| Compound | Case | Theory | Remark | Atomic spin population (Voronoi partitioning) [electrons] |
|---|---|---|---|---|
| monoclinic hafnium(IV) oxide | Ir_{Hf} center, charge -2, spin 1/2, about C1 symmetry, nucleus: Ir with 4 O at 1.93 to 2.08 Å and 1 Hf at 2.85 Å, part of the defect and with the most spin | DD-PBE0 on HSE06 geometries | this charge is never the stable one | 0.822 |